r2SCAN+rVV10 predicts that Sc6GeTe5 (space group #12) has a total magnetic moment per atom of 0.0 μ_B/atom.
HSE06+D3 predicts that AgSbS2 (space group Pnma) has a total magnetic moment per atom of 0.0 μ_B/atom.
r2SCAN gives Au3RhNb10Ta2 (space group #47) a total magnetic moment per atom of 0.0 μ_B/atom.
r2SCAN predicts that Ti3ZrN (space group #63) (remark: the magnetic order is undecided) has a total magnetic moment per atom of 0.0 μ_B/atom.
vdW-DF3-opt2 predicts that Ta2S (space group #139) has a total magnetic moment per atom of 0.0 μ_B/atom.
r2SCAN predicts that hexagonal WC has a total magnetic moment per atom of 0.0 μ_B/atom.
r2SCAN gives V3AsN (space group #63) a total magnetic moment per atom of 0.0 μ_B/atom.
r2SCAN predicts that Zr2Ca3O7 (space group #63) has a total magnetic moment per atom of 0.0 μ_B/atom.
HSE06 predicts that Zn2RaO3 (space group #71) has a total magnetic moment per atom of 0.0 μ_B/atom.
r2SCAN gives CuMg2IrO6 (space group P21/c) a total magnetic moment per atom of 0.0 μ_B/atom.
r2SCAN predicts that CdMgLi (space group #63) has a total magnetic moment per atom of 0.0 μ_B/atom.
r2SCAN predicts that ordered InTe0.5Se0.5 (space group #160) has a total magnetic moment per atom of 0.0 μ_B/atom.